Computed values

## NbMoS4 in P-6m2, No. 187, +1% uniaxial strain along [11-20]
r²SCAN results
electronic density of states near the Fermi level (within about 0.2 eV): 0.422 states/eV per atom

## TaW7 in C2/m, No. 12
GFN1-xTB (tight binding) results
volume per atom: 17 Å³/atom

## Ta6NbC7 in R-3m, No. 166, -1% biaxial strain in the (0001) plane
GGA-PBEsol results
electronic density of states near the Fermi level (within about 0.4 eV): 0.310 states/eV per atom
ΔE vs. the undeformed cell: 4.624 meV per atom
half-trace of the in-plane stress tensor (compression negative): -6.771 GPa

## GaAlSe3 in Cm
MACE-MPA-0 (machine-learned potential) results
remark: without LO-TO splitting
maximum zone-center phonon frequency (no LO-TO splitting): 357 cm^-1

## Li3PbGaTe4 in P-43m
PET-OMAD-S (machine-learned potential) results
volume per atom: 31 Å³/atom

## ScCu2GaO4 in C2/m
GGA-PBEsol results
theoretical energy band gap: 1.3 eV

## ScCd in Pm-3m, on the lattice of ScAg
r²SCAN results
B0: 108 GPa

## BaSrZr2O6 in P4/mmm, at 3 GPa
r²SCAN results
volume strain εV: -1.734 %